Task: estimate the transition-state theory on rev-vdW-DF2//r2SCAN+rVV10 result for the reaction [CHO2]* + Mo(CO)6 → [CHO2]Mo(CO)5* + CO at a full inhibitor layer of HCOOH (bound by HCOOH → CHO2* + ½ H2; 5.6 per nm²), less one molecule per cell, on bare TiN(100) (1.78 nm² cell, gas at 10 Pa) (remark: not checked against measurements; from a constrained structure, not a true saddle; with estimated vibrations).
Answer: log10 of the reverse rate constant in s⁻¹ (250 °C) 8.4 and log10 of the reaction probability per collision (250 °C) -15.2